Calculated properties

At the DFT (r2SCAN) level, the Mn-S pair (Mn on Cu's site and S on Cu's site) in copper [Fm$\bar{3}$m] (separated by 2.50 Å, their lattice sites by 2.53 Å, 4 host atoms adjacent to both, 108-site supercell) shows a change in the relaxation volume on pairing of -0.1 Å³, a largest displacement of a host atom of 0.10 Å, a Bader charge of Mn of 0.76 e, a shortest Mn-Cu distance of 2.57 Å, a displacement of Mn off the lattice site of 0.03 Å and a Bader charge of S of -0.80 e.